Within r2SCAN, Sr2ZrNbO6 (Fm-3m) is found to have a wavelength of the dip in R(λ) of 660 nm and a reflectivity at the dip of 0.0 %.

Sr2Pt3 (Immm) was studied in r2SCAN, where its wavelength of the dip in R(λ) equals 510 nm and its reflectivity at the dip equals 39 %.